formula  symmetry  case  method  remark  result
CoPt$_3$Si$_4$  Pm, monoclinic  +4.5% [010]/[001] shear strain  PBE  -  density of states within about 0.2 eV of the Fermi level 0.292 states/eV per atom; energy relative to the unstrained cell 9.543 meV/atom; shear stress 4.623 GPa
anti-CdI2-type Ti$_2$O  -  (0001) plane strained biaxially by -4.5%, remaining dimensions unchanged  SCAN  -  density of states within about 0.2 eV of the Fermi level 0.316 states/eV per atom
Pb$_5$C$_3$Ge$_2$  P3m1, trigonal  1.5 GPa  PBEsol  -  density of states within about 0.2 eV of the Fermi level 0.278 states/eV per atom
NbTa$_2$C$_3$  P$\bar{6}$2m, hexagonal  10 GPa  PBEsol  -  density of states within about 0.2 eV of the Fermi level 0.778 states/eV per atom
LiTi3O4  Cmmm  at 5 GPa  PBE  -  density of states within about 0.2 eV of the Fermi level 0.441 states/eV per atom
IrCu$_2$Al$_3$  Cmmm, orthorhombic  (001) plane strained biaxially by +3.6%, remaining dimensions unchanged  PBEsol  -  density of states within about 0.2 eV of the Fermi level 0.299 states/eV per atom; energy relative to the unstrained cell 32.96 meV/atom; mean in-plane stress, positive in tension 10.34 GPa
ordered Ta$_{0.5}$Nb$_{0.5}$Mo  C2/m, monoclinic  -  PBEsol  -  density of states within about 0.2 eV of the Fermi level 0.654 states/eV per atom; mean Fermi velocity 6.788 10⁵ m/s; Drude plasma energy (mean over directions) 8.004 eV; resistivity times mean free path, ρλ (mean over directions) 6.658 10⁻¹⁶ Ω m²
TiVO$_4$  I$\bar{4}$m2, tetragonal  +1.2% biaxial strain parallel to (001)  PBE  -  density of states within about 0.2 eV of the Fermi level 0.555 states/eV per atom; spin polarisation near the Fermi level 94.81 %; largest spin moment on one atom 0.972 μB; energy relative to the unstrained cell 2.589 meV/atom; mean in-plane stress, positive in tension 3.270 GPa
Cu$_2$AuIn$_2$  P3m1, trigonal  -1% biaxial strain parallel to (10$\bar{1}$0)  LDA  -  density of states within about 0.2 eV of the Fermi level 0.253 states/eV per atom
GaP  P-6m2  -  LDA  -  density of states within about 0.2 eV of the Fermi level 0.425 states/eV per atom; mean Fermi velocity 10.19 10⁵ m/s
GaVC₂  P3m1, No. 156  under biaxial strain of +1.2% in the (0001) plane  LDA  -  density of states within about 0.2 eV of the Fermi level 0.289 states/eV per atom
Co$_4$HfZrSi$_4$  Cmmm, orthorhombic  uniaxial strain ∥ [010]: +3%, transverse dimensions constant  r2SCAN  -  density of states within about 0.2 eV of the Fermi level 0.455 states/eV per atom
NiCoAl2  P4/mmm  -  vdW-DF-C09  -  density of states within about 0.2 eV of the Fermi level 0.554 states/eV per atom; mean Fermi velocity 3.846 10⁵ m/s
Ni$_4$MnCu$_3$  I4/mmm, tetragonal  -  WC  -  density of states within about 0.2 eV of the Fermi level 0.963 states/eV per atom; spin polarisation near the Fermi level -21.25 %; largest spin moment on one atom 3.224 μB
Mg$_2$PdIn  F$\bar{4}$3m, cubic  -  WC  -  density of states within about 0.2 eV of the Fermi level 0.246 states/eV per atom; mean Fermi velocity 11.18 10⁵ m/s
GaVO$_2$Se$_2$  P$\bar{6}$m2, hexagonal  fixed InVO$_2$Se$_2$ cell  PBE+D3(BJ)  doubtful  density of states within about 0.2 eV of the Fermi level 0.423 states/eV per atom
ZrSi$_3$C$_2$Ge$_2$  P3m1, trigonal  15 GPa  LDA  -  density of states within about 0.2 eV of the Fermi level 0.307 states/eV per atom
MnAl  Pm$\bar{3}$m, cubic  fixed MnFe cell  LDA  -  density of states within about 0.2 eV of the Fermi level 1.062 states/eV per atom; mean Fermi velocity 3.091 10⁵ m/s; spin polarisation near the Fermi level -74.11 %; elastic constant C11 314.1 GPa; elastic constant C12 326.7 GPa; elastic constant C44 193.8 GPa
AlB$_2$  P6/mmm, hexagonal  -  r2SCAN  -  density of states within about 0.2 eV of the Fermi level 0.116 states/eV per atom
CoNiSi$_2$  P2$_1$, monoclinic  fixed RuNiSi$_2$ cell  PBE  -  density of states within about 0.2 eV of the Fermi level 0.469 states/eV per atom
MnFeTe$_2$  P$\bar{3}$m1, trigonal  -  PBE  doubtful  density of states within about 0.2 eV of the Fermi level 0.474 states/eV per atom; spin polarisation near the Fermi level 39.55 %
BaCaPd$_4$Bi$_4$  I4/mmm, tetragonal  -  MS2  -  density of states within about 0.2 eV of the Fermi level 0.463 states/eV per atom
TiVGeSi$_3$  C2, monoclinic  -  PBE  -  density of states within about 0.2 eV of the Fermi level 0.352 states/eV per atom
Pb$_2$Ag$_2$CTe  P$\bar{6}$m2, hexagonal  fixed Ba$_2$Ag$_2$CTe cell  LDA  -  density of states within about 0.2 eV of the Fermi level 0.373 states/eV per atom
SnTe  Fm$\bar{3}$m, cubic  fixed GeTe cell  r²SCAN+rVV10  doubtful  density of states within about 0.2 eV of the Fermi level 0.138 states/eV per atom
HfZrCN  P3m1, trigonal  uniaxially strained by +1.2% along [1$\bar{1}$00]  r2SCAN  -  density of states within about 0.2 eV of the Fermi level 0.289 states/eV per atom; mean Fermi velocity 5.494 10⁵ m/s; energy relative to the unstrained cell 2.258 meV/atom; uniaxial stress, positive in tension 5.011 GPa
layered perovskite Sr2RuO4  I4/mmm  -  PW91  -  density of states within about 0.2 eV of the Fermi level 0.507 states/eV per atom; spin polarisation near the Fermi level 9.52 %; largest spin moment on one atom 0.193 μB
Sr₂TiMoO₆  I4/m, No. 87  under uniaxial strain of -3% in the [100] direction  PBE  -  density of states within about 0.2 eV of the Fermi level 0.339 states/eV per atom; spin polarisation near the Fermi level 6.73 %; energy relative to the unstrained cell 8.384 meV/atom; uniaxial stress, positive in tension -6.901 GPa
IrPtSi$_2$  P2$_1$/m, monoclinic  +1.5% biaxial strain parallel to (100)  PBEsol  -  density of states within about 0.2 eV of the Fermi level 0.137 states/eV per atom; energy relative to the unstrained cell 8.080 meV/atom; mean in-plane stress, positive in tension 5.887 GPa
NiPdAs  P$\bar{6}$2m, hexagonal  -  PBEsol  -  density of states within about 0.2 eV of the Fermi level 0.690 states/eV per atom
InB3N4  P3m1  -  PBE  -  density of states within about 0.2 eV of the Fermi level 0.164 states/eV per atom
TaWC$_2$  P3m1, trigonal  uniaxial strain ∥ [1$\bar{1}$00]: -3.6%, transverse dimensions constant  PBE  -  density of states within about 0.2 eV of the Fermi level 0.592 states/eV per atom; mean Fermi velocity 3.551 10⁵ m/s; uniaxial stress, positive in tension -10.03 GPa